Simulation summary

Calculations on a (010)-oriented surface of Be<sub>2</sub>MgS<sub>3</sub> (#9) (d<sub>slab</sub> = 10.9 Å) with DFT-PBEsol yield a surface energy of 0.7 J/m2.

With HSE12, we obtain for a (11-20)-oriented surface of Al<sub>2</sub>InBAs<sub>4</sub> (#160) (d<sub>slab</sub> = 9.8 Å) an ionization energy of 5.3 eV.

Calculations on a neutral vacancy on the Se sublattice in Y<sub>8</sub>NSe<sub>3</sub>S<sub>3</sub> (#166) (30-site supercell) with DFT (r2SCAN) yield a density of states within about 0.4 eV of the Fermi level of 0.386 states/eV per atom.

Calculations on Cu<sub>4</sub>Ag<sub>3</sub> (#1) with WC yield a density of states within about 0.4 eV of the Fermi level of 0.284 states/eV per atom.

Calculations on a neutral B vacancy in Zr2BTe (P63/mmc) (32-atom cell, from the pure elements) with DFT (LDA) (remark: doubtful: it includes the strain energy of another functional's geometry) yield a formation energy of 2.1 eV.

Calculations on Ga2S2Se (C2/m) with DFT (LDA) yield a density of states within about 0.4 eV of the Fermi level of 0.234 states/eV per atom.

Calculations on RuCr<sub>3</sub>VMn<sub>3</sub> (#47) with DFT-PBEsol (remark: doubtful) yield a formation energy of 0.0 eV/atom.

With DFT (r2SCAN), we obtain for a (001)-oriented surface of Pt<sub>2</sub>W (#63) (d<sub>slab</sub> = 9.0 Å) a density of states within about 0.2 eV of the Fermi level of 0.643 states/eV per atom.

With hybrid DFT (HSE06), we obtain for a (110)-oriented surface of AlCoIrMn (#216) (d<sub>slab</sub> = 8.3 Å) a net magnetic moment of 1.4 μB/atom.

With AM05, we obtain for a (10-10)-oriented surface of Ag<sub>6</sub>LaBa<sub>2</sub> (#191) (d<sub>slab</sub> = 21.6 Å) (remark: doubtful) a density of states within about 0.2 eV of the Fermi level of 0.591 states/eV per atom.

Calculations on Cu4ZnHgSn2Se4Te4 (Amm2) with DFT (r2SCAN) yield a density of 6.166 g/cm³, a mean distance to the nearest neighbour of 2.515 Å, a lattice constant a of 8.509 Å, a lattice constant b of 8.442 Å, a lattice constant c of 11.88 Å and a mean distance from Hg to its 4 nearest neighbours of 2.750 Å.

Calculations on a neutral Ti vacancy (site 1 of 3) in Ti5N2 (P-1) (28-atom cell) with DFT (LDA) yield a density of states within about 0.4 eV of the Fermi level of 0.855 states/eV per atom.